Computed values

Crystal; Symmetry; Case; Theory; Remark; Result; expt.
Na3In2Cl5; C2/m; -; AM05; doubtful; hole mass (harmonic mean over directions) 1.599 m_e; -
Na6PBi; R-3m; +3.6% biaxial strain in the (0001) plane; HSE06 hybrid DFT; -; computed band gap 0.34 eV; -
Ni2 Pt1 Ru1 Si4; Pm; -; DFT (PBEsol); -; volume 12.9 Å³ per atom; -
Co1 Fe1; P-3m1; -; DFT (PBEsol); doubtful; "lattice constant a 2.452 Å; lattice constant c 7.860 Å; density 9.312 g/cm³; mean distance to the nearest neighbour 2.402 Å; shortest distance from Co to its first shell of neighbours 2.428 Å; longest distance from Co to its first shell of neighbours 2.456 Å"; Co1 Fe1 (phase not stated): density = 8031 kg/m³
ZrSe2; P-3m1; -1% uniaxial strain along [1-100]; MACE-MPA-0+D3(BJ) (machine-learned potential); -; "energy relative to the unstrained cell 0.796 meV/atom; uniaxial stress, positive in tension -1.052 GPa"; -
Co3 Ru1 Si4; R3; -1% biaxial strain in the (0001) plane; DFT (PBE); -; magnetic moment 0.12 μB per atom; -
As1 Mn1; F-43m; -; optB88-vdW; -; magnetic moment 1.73 μB per atom; As1 Mn1 (NiAs type, P63/mmc): saturation moment per atom = 1.7 μB (extrapolated to 0 K, magnetization)
La2FeGaO6; P4/mmm; -; DFT (PBE); doubtful: it includes the strain energy of another functional's geometry; formation energy -2.47 eV per atom; -
Re1 S4 Ti1; P-6m2; -; rev-vdW-DF2; -; "density 5.500 g/cm³; mean distance to the nearest neighbour 2.415 Å; lattice constant a 3.281 Å; lattice constant c 11.74 Å; mean distance from the Ti site to its 6 nearest neighbours 2.425 Å"; -
Li2 Nb1 O6 Ta1; C2; -; DFT (PBE); doubtful: it includes the strain energy of another functional's geometry; energy relative to the C2/m order 0.681 meV/atom; -
NbRu2Al; P4/mmm; -; DFT (PBE); -; density of states within about 0.2 eV of the Fermi level 0.312 states/eV per atom; -
Hf1 S1 Se1; -; ultrathin sheet; r2SCAN meta-GGA; doubtful; ionization energy 6.15 eV; -